First-principles data

Crystal & Symmetry & Method & Index of refraction at 589 nm for light polarized perpendicular to the c-axis & Refractive index n in the crystallographic c direction at λ = 589 nm \\
\hline
Cr₂Cs₃Cl₉ & P6₃/mmc & r2SCAN+U+rVV10 shifted to the HSE06 gap & 1.82 & 1.84 \\